| crystal | case | functional | remark | result |
|---|---|---|---|---|
| β-phase Si3N4(0001) with F and NH densities of 6.0 and 6.0 per nm² | surface F atom (bonded to Si, and to Zr of the adsorbate; level with the adsorbate-free surface's top heavy atom) beside intact adsorbed ZrCl4, adsorbate coverage of 0.67 per nm² | r2SCAN+rVV10 | - | bond length d(F-Si) 1.63 Å; fluorine–zirconium bond distance to the adsorbate 2.42 Å |
| the aqueous cleavage of the Si-O bond of SiF3-OSi(OH)3 (a cluster model of SiO2) by HF2⁻ | 6 further explicit waters, etchant at 1 mol/L, associative path | LC-ωPBE-D3(BJ)/SMD//B3LYP-D4 | this method missed its lab check; in ωB97M-V/SMD it lies below a neighboring minimum, so is no barrier from that side | Gibbs free energy of TS3 (H transfer) relative to the separated reactants at 25 °C -42.4 kJ/mol |
| the reaction CuI* → Cu* + I* on Al/Cu-terminated θ-CuAl2(101) | - | rev-vdW-DF2 | - | stretched Cu-I bond length in the TS geometry (bond breaking) 3.33 Å; rigid-slab imaginary frequency at the first-order saddle point, given as a positive number 16 1/cm; total net Bader charge of the adsorbed species in the TS geometry -1.50 e; zero-point energy contribution to the forward activation barrier 0.00 eV |
| hydroxylated α-cristobalite SiO2(101) (single silanols, 4.9 OH/nm²) | O atom (in C4H10GaO3; bonded to 2 O) of the adsorbed product of the step O-GaEt2* + O3 → O-GaEt(CH2CH2-OOOH)* (earlier: GaEt3 binds at O-H and loses Et as C2H6), adsorbate coverage of 0.61 per nm² | r2SCAN on r2SCAN+rVV10 geometries | the product may have lower forms | ground-state QTAIM charge of O -0.12 e |
| hydroxyl-covered (0001) face of alpha-Al2O3 with 15.3 bridged OH groups/nm² | loss peak (mostly the O-H stretch of OH bonded to two Al; the higher in wavenumber of 2 such) in the infrared difference spectrum (after less before, reacting groups only, field normal to the surface, 20 cm-1 line width) of the step O-H* + (O)2HfCl2* → (O)3HfCl* + HCl (earlier: HfCl4 binds at O-H and loses Cl as HCl, then the grafted group loses Cl as HCl to another O-H), 1.4 nm² surface cell | r2SCAN+rVV10 | not checked against measurements; the product may have lower forms | decrease in IR intensity per cell (single-line equivalent, matched by peak height) 9.4 km/mol |
| gaseous ZnCl2(NCMe) | name: (acetonitrile)dichlorozinc | binary-encounter-Bethe (BEB) theory on G0W0 levels//ωB97X-D3(BJ) | not checked against measurements | total ionisation cross section σ_ion for 12 eV electrons 0.620 Å²; total ionisation cross section σ_ion for 15 eV electrons 2.52 Å²; total ionisation cross section σ_ion for 20 eV electrons 5.70 Å²; total ionisation cross section σ_ion for 30 eV electrons 10.3 Å²; total ionisation cross section σ_ion for 50 eV electrons 14.4 Å²; total ionisation cross section σ_ion for 70 eV electrons 15.4 Å² |
| low-density a-InGaZnO4 model with ρ = 5.24 g·cm⁻³ | In atom (neighbours O at 2.03, 2.03, 2.13, 2.27 and 2.35 Å; nearest metal Zn at 3.08 Å; 3.29 Å from the defect) at an O vacancy holding one H (charge 0; as H on metal; the missing O was bonded to 2 In and 1 Ga; nearest metals Ga at 2.0 Å, In at 2.3 Å, In at 2.9 Å, Ga at 3.0 Å and In at 3.5 Å) | HSE06 on r2SCAN geometries | not checked against measurements; a learned potential made the glass; it may ionize in a larger cell; this method's Ga and In couplings were 30 to 70% too small in two measured radicals; the isotropic part lacks core polarization; this form is never the stable one in HSE06 | a_iso(¹¹⁵In) 330 MHz; principal ¹¹⁵In hyperfine coupling constant of least magnitude 323 MHz; principal hyperfine parameter Aii of ¹¹⁵In (second largest in magnitude) 324 MHz; ¹¹⁵In hyperfine coupling tensor principal component (largest in magnitude) 342 MHz |
| H-saturated diamond(111) | reaction NH2(g) + H* → NH3(g) (abstraction by a radical) at a surface C atom, 0.88 nm² supercell | HSE06-D3(BJ)//r2SCAN+rVV10 with a ωB97M-V cluster correction | r2SCAN+rVV10 missed its lab check on barriers | activation barrier relative to the adsorbed state 0.33 eV; ΔE‡ measured from the infinitely separated reactants 0.21 eV; reverse barrier from the adsorbed products 0.75 eV; effective energy barrier including the desorption step (largest climb from any state to any later state) 0.33 eV |